Computed values

Formula, Space group, Case, Functional, Remark, Electron effective mass [electron masses], measured
ordered In0.5Ga1.5O3, No. 146, +1.2% biaxial strain in the (0001) plane, DFT-PBEsol, -, 0.19, -
Sn3GeSi2N8, No. 6, "+1.6% biaxial strain in the (010) plane, other dimensions held", DFT-PBE, -, 0.20, -
ordered W0.5Mo0.5O3, -, "2D sheet, +2% uniaxial strain in its plane, at right angles to a shortest lattice vector", DFT-PBEsol, -, 0.67, -
ordered Hf0.25Zr0.75O2, No. 47, at 9 GPa, WC, -, 0.78, -
In2Ga2P3As, R3m, -1.5% uniaxial strain along [0001], DFT-PBEsol, doubtful: the gap is so narrow that the bands may be inverted, 0.07, -
Mg5S3SeTe, No. 44, -, DFT (LDA), -, 0.20, -
Mg3N2O8, No. 14, -1% uniaxial strain along [001], PBE+D3, -, 0.50, -
ordered Ga0.75Al0.25N, No. 6, at 4 GPa, DFT-PBEsol, -, 0.22, -
HfO2, No. 29, -, AM05, -, 1.82, -
CsLiH4SO5, No. 8, "+3% biaxial strain in the (001) plane, other dimensions held", DFT-PBE, -, 0.99, -
LiHNb2O6, No. 146, at 1.5 GPa, DFT-PBEsol, "doubtful: the k-points may have missed a band edge, or a crossing of bands", 1.61, -
In2ScAlN4, No. 8, -, DFT-r2SCAN, -, 0.21, -
Hf2Zr2SnS10, P-3m1, -, DFT-PBEsol, -, 0.53, -
Mg2Cd2SeTe3, No. 5, -, DFT-PBEsol, -, 0.13, -
glaserite-type K3NaSe2O8, No. 164, +3% uniaxial strain along [1-100], SCAN, -, 0.56, -
AlBN2, P-4m2, +2% biaxial strain in the (100) plane, PBEsol+D3, -, 0.41, -
γ-Si3N4, Fd-3m, "+2.4% biaxial strain in the (001) plane, other dimensions held", GFN1-xTB (tight binding), -, 0.97, "Si3N4 (amorphous): electron mass 0.5 m_e (film, approximate value)"
CaPbHf2O6, No. 123, -, DFT (LDA), doubtful, 0.47, -
ordered ZrS0.5Se1.5, -, 2D sheet, PW91, -, 0.33, -
PbSnCl4, No. 166, -, DFT-PBEsol, -, 0.49, -
ordered Hf0.5Ti0.5O2, No. 26, +0.75% biaxial strain in the (100) plane, DFT-r2SCAN, -, 1.62, -
GaB2As3, No. 44, +1% biaxial strain in the (001) plane, PW91, -, 0.28, -
GaSe, -, 2D sheet, DFT-PBEsol, -, 0.15, -
MgAl2N2F2, No. 216, -, DFT-PBE, -, 0.27, -